Calculated properties

[rSCAN] tetragonal Hf2O8ScTa (No. 82), +3% equibiaxial strain in (001): electron effective mass m* = 1.79 m_e
[PW91] HgSO4 (Pmn21), on the lattice of CdSO4: electron effective mass m* = 0.36 m_e
[DFT-PBEsol] orthorhombic BrCsGeI2 (No. 25): electron effective mass m* = 0.20 m_e
[DFT-r2SCAN] marcasite-type RuP2 (Pnnm), +1% uniaxial strain along [100]: electron effective mass m* = 0.65 m_e
[PBE+D3] Sn4Se5S3 (Cm), +1% uniaxial strain along [100], other dimensions held: electron effective mass m* = 0.36 m_e
[GLLB-SC] trigonal ordered Hf0.5Zr0.5S2 (No. 164), under uniaxial strain of -2.4% in the [1-100] direction: electron effective mass m* = 0.58 m_e
[DFT-PBE] tetragonal Al2InN4Y (No. 111): electron effective mass m* = 0.22 m_e
[DFT-PBEsol] monoclinic N3Na3W (No. 9), +1.5% equibiaxial strain in (010), other strain components zero: electron effective mass m* = 0.74 m_e
[DFT-PBEsol] rhombohedral ordered Cd0.4Zn0.6Se0.2Te0.8 (No. 160): electron effective mass m* = 0.07 m_e
[GFN1-xTB (tight binding)] HfSi3C4 (P3m1), at 15 GPa: electron effective mass m* = 3.26 m_e
[DFT (LDA)] tetragonal CaCl2H2Na2 (No. 123): electron effective mass m* = 0.54 m_e
[WC] cubic strontium stannate (No. 221), under an applied pressure of 8 GPa: electron effective mass m* = 0.19 m_e
[DFT (LDA)] monoclinic Cd7SSeTe5 (No. 8): electron effective mass m* = 0.05 m_e
[PBE+D3] bismuth(III) sulfide, two-dimensional crystal, uniaxial ε = +3% along the shortest lattice translation: electron effective mass m* = 0.15 m_e
[r2SCAN+rVV10] SrMgO2 (P4/mmm): electron effective mass m* = 0.30 m_e
[DFT-PBE] trigonal O8Si3Ti (No. 143), under an applied pressure of 1.5 GPa: electron effective mass m* = 3.57 m_e